Calculated properties

Pt2LuB (space group P6222)
functional: DFT (r2SCAN)
λep⟨(ħω)²⟩ with the r²SCAN functional: 167 meV²
logarithmic average phonon frequency ω_log in r2SCAN: 15.1 meV

Zn2Cu6Ge (space group P-1)
functional: DFT (r2SCAN)
λep⟨(ħω)²⟩ with the r²SCAN functional: 84 meV²
logarithmic average phonon frequency ω_log in r2SCAN: 13.4 meV

cubic perovskite NbBaO3
functional: DFT (r2SCAN)
λep⟨(ħω)²⟩ with the r²SCAN functional: 474 meV²
logarithmic average phonon frequency ω_log: 38.2 meV

inverse perovskite InSm3N
functional: DFT (r2SCAN)
λep⟨(ħω)²⟩ with the r²SCAN functional: 151 meV²
logarithmic average phonon frequency ω_log in r2SCAN: 16.0 meV
depairing current density Jd of the defect-free crystal: 0.00 MA/cm²

Pd3CaSi2 (space group C2/m)
functional: DFT (r2SCAN)
λep⟨(ħω)²⟩ with the r²SCAN functional: 169 meV²
logarithmic average phonon frequency ω_log: 16.5 meV

ScHf5 (space group P-62m)
functional: DFT (r2SCAN)
λep⟨(ħω)²⟩ with the r²SCAN functional: 65 meV²
logarithmic average phonon frequency ω_log: 12.6 meV

HgY3S (space group Pnma)
functional: DFT (r2SCAN)
λep⟨(ħω)²⟩ with the r²SCAN functional: 64 meV²
logarithmic average phonon frequency ω_log in r2SCAN: 10.6 meV

Sc3CO2 (space group Immm)
functional: DFT (r2SCAN)
λep⟨(ħω)²⟩ with the r²SCAN functional: 682 meV²
logarithmic average phonon frequency ω_log: 44.2 meV